Computed values

## SnP3 (No. 166), after r2SCAN structural relaxation
GGA-PBEsol results
product ρλ of resistivity and mean free path (constant mean free path, along a): 32.1 ×10⁻¹⁶ Ω m²
product ρλ of resistivity and mean free path (constant mean free path, along c): 19.8 ×10⁻¹⁶ Ω m²
product ρλ of resistivity and mean free path (constant mean free path, from the conductivity's mean over directions): 26.6 ×10⁻¹⁶ Ω m²

## β-MoB (No. 63)
GGA-PBEsol results
remark: not checked against measurements
product ρλ of resistivity and mean free path (constant mean free path, along a): 8.68 ×10⁻¹⁶ Ω m²
product ρλ of resistivity and mean free path (constant mean free path, along b): 7.62 ×10⁻¹⁶ Ω m²
product ρλ of resistivity and mean free path (constant mean free path, along c): 5.66 ×10⁻¹⁶ Ω m²
product ρλ of resistivity and mean free path (constant mean free path, averaged over directions): 7.09 ×10⁻¹⁶ Ω m²

## Cu2As (P4/nmm), r2SCAN structure
r2SCAN + spin-orbit coupling results
product ρλ of resistivity and mean free path (constant mean free path, along a): 9.48 ×10⁻¹⁶ Ω m²
product ρλ of resistivity and mean free path (constant mean free path, along c): 13.1 ×10⁻¹⁶ Ω m²
product ρλ of resistivity and mean free path (constant mean free path, from the conductivity's mean over directions): 10.5 ×10⁻¹⁶ Ω m²

## SnCuLi2 (No. 216), after r2SCAN structural relaxation
HSE results
product ρλ of resistivity and mean free path (constant mean free path): 11.1 ×10⁻¹⁶ Ω m²